Calculated properties

| Crystal | Space group | Functional | N(E) within ~0.4 eV of EF [states/eV per atom] |
|---|---|---|---|
| Fe3C-type Pt₃Si | - | PBEsol | 0.292 |
| LaY2Al9 | C2/m | MS-B86bl | 0.468 |